First-principles data

DFT-PBEsol run on Al5N3As2 [C2, No. 5] finished: E_form = -0.8 eV per atom
r2SCAN+rVV10 run on ScNiPt3Au [R3m, No. 160] finished: E_form = -0.6 eV per atom
BEEF-vdW run on Zn5S4Te [I-4, No. 82] (remark: doubtful: it includes the strain energy of another functional's geometry) finished: E_form = -0.8 eV per atom
MS-PBEl run on In2Se3S2 [Cm, No. 8] (remark: doubtful: it includes the strain energy of another functional's geometry) finished: E_form = -0.2 eV per atom
DFT (r2SCAN) run on Ti8V4PdAu3 [Cm, No. 8] finished: E_form = -0.3 eV per atom
DFT (r2SCAN) run on Y3IrO7 [C222_1, No. 20] (remark: not the ground state; doubtful: it includes the strain energy of another functional's geometry) finished: E_form = -3.0 eV per atom
hybrid DFT (HSE06) run on K3RbCd2Cl4Br4 [Amm2, No. 38] finished: E_form = -1.6 eV per atom
hybrid DFT (HSE06) run on AgInSn [P2/m, No. 10] (remark: doubtful: it includes the strain energy of another functional's geometry) finished: E_form = 0.0 eV per atom
DFT-PBEsol run on Sc4InGeC2 [P-6m2] finished: E_form = -0.7 eV per atom
DFT (r2SCAN) run on Cs4Rb4TeSe3 [I4mm, No. 107] finished: E_form = -1.3 eV per atom
DFT (r2SCAN) run on Ag2CuInS4 [I-4, No. 82] finished: E_form = -0.3 eV per atom
DFT (r2SCAN) run on SrTcO3 [C2/m, No. 12] finished: E_form = -2.3 eV per atom
DFT-PBEsol run on Co8Ga [I4/mmm, No. 139] finished: E_form = -0.1 eV per atom
hybrid DFT (HSE06) run on spinel ZnGa2O4 (remark: doubtful: it includes the strain energy of another functional's geometry) finished: E_form = -1.9 eV per atom
PET-OMat-S (machine-learned potential) run on Cu3Sn [Pm-3m] finished: E_form = 0.0 eV per atom; vs experiment: Cu3Sn (ε): formation enthalpy -31 kJ/mol (298 K)
DFT (r2SCAN) run on YScTe4 [C2/c] finished: E_form = -1.3 eV per atom
PET-MAD-S 1.6 (machine-learned potential) run on BaSr2Cu3As3 [R32] finished: E_form = -0.9 eV per atom
DFT (r2SCAN) run on KTlO [C2/m, No. 12] finished: E_form = -1.1 eV per atom
DFT-PBEsol run on CaAs2 [P21/m] finished: E_form = -0.8 eV per atom
r2SCAN+D3(BJ) run on Nb2CSe2 [P-3m1, No. 164], free-standing 2D crystal, 1 layer finished: E_form = -0.9 eV per atom
SevenNet-0+D3(BJ) (machine-learned potential) run on BaSr3N2FBr [P2/m, No. 10] finished: E_form = -1.7 eV per atom
vdW-DF2 run on SrSnS2 [P2_1/m, No. 11] (remark: doubtful: it includes the strain energy of another functional's geometry) finished: E_form = -1.5 eV per atom
vdW-DF-cx run on MgCd3Zn2S6 [P31m, No. 157] (remark: doubtful: it includes the strain energy of another functional's geometry) finished: E_form = -0.9 eV per atom
r2SCAN+rVV10 run on ZrMnGe [I4/mmm, No. 139] finished: E_form = -0.7 eV per atom